DFT results

LDA predicts that fluorine replacing oxygen (F_O) (site 3 of 6) in barium vanadium oxide BaV3O8 (space group P21/m, No. 11) (1/32 substitution) (remark: doubtful: it includes the strain energy of another functional's geometry) has an energy of substitution of 0.82 eV.

PBEsol predicts that a neutral vacancy on the copper sublattice (V_Cu) in intermetallic Zr3PtCu2Al3 (space group P31m, No. 157) (cell size N_atoms = 27) has a D(E) averaged from about 0.4 eV below to about 0.4 eV above EF of 0.629 states/eV per atom.

r2SCAN gives gallium replacing copper (Ga_Cu) in L12 Au3Cu (12.5% Ga substitution) a cell parameter a of 4.021 Å, a mean dopant–neighbour distance over the 12 closest atoms of 2.865 Å and a change in average atomic volume of 0.853 %.

HSE06 predicts that antimony replacing tellurium (Sb_Te) (next to 2 In, 1 La and 3 Sr) in strontium lanthanum indium telluride Sr2LaInTe4 (space group P2/m, No. 10) (1/16 substitution) (remark: doubtful: it includes the strain energy of another functional's geometry) has an energy of substitution of 1.81 eV.

HSE03 predicts that the (0001) surface of RhCo3 (space group P63/mmc) (8.1 Å film) (remark: doubtful: the cells may be in different spin or electronic states, so their differences needn't come from the stated change) has a magnetic moment per atom of 1.73 Bohr magnetons per atom.

PBEsol gives iron replacing copper (Fe_Cu) (site 2 of 5) in intermetallic Y2Cu7Al (space group P-4m2, No. 115) (1/28 substitution) a D(E) averaged from about 0.4 eV below to about 0.4 eV above EF of 0.562 states/eV per atom, a spin polarisation in the vicinity of the Fermi level of -8.11 % and a highest spin moment of any atom of 2.430 μ_B.

HISS gives BaBiFS2 (space group P4/nmm, No. 129) a calculated energy gap of 1.54 eV.

PBEsol predicts that silver replacing mercury (Ag_Hg) (site 2 of 4) in cadmium mercury telluride Cd3Hg4Te7 (space group Cm, No. 8) (1/8 substitution) has an energy of substitution of 0.54 eV.